{"formula": "CoNi3Si4", "sg": "Pm, #6", "case": "(010)-plane biaxial strain: +3%", "xc": "GFN1-xTB (tight binding)", "strain energy [meV atom⁻¹]": 7.985, "average of the two in-plane principal stresses (tension taken as positive) [GPa]": 3.272}